DFT results

V_O near the a-La2O3/a-SiO2 interface, 4.0 Å from interface 2 in a-La2O3, coordinated by 4 La
functional: hybrid DFT (HSE06)
remark: one site in one model; the glass itself may hold the carrier; this method missed its lab check
(0/-1) charge transition level above the a-La2O3 VBM: 4.33 eV
conduction band minimum of amorphous La2O3 minus the (0/-1) charge transition level: 0.39 eV
(0/-1) charge transition level above the a-SiO2 VBM: 6.43 eV
conduction band minimum of amorphous SiO2 minus the (0/-1) charge transition level: 1.05 eV